Computed values

| formula | space group | system | method | remark | A_iso(⁴⁷Ti) [MHz] |
|---|---|---|---|---|---|
| rutile TiO₂ | P4₂/mnm | F–Al defect pair (F_O–Al_Ti), charge -1, spin 1/2, about C1 symmetry, nucleus: Ti with 6 O at 1.92 to 2.00 Å, 3.57 Å from the atom with the most spin, mean of 2 alike | DD-PBE0 on HSE06 geometries | hardly checked against measurements for such a metal; much of the isotropic part may be the PAW potential's error; the orbital term is left out, and may be large | -2.05 |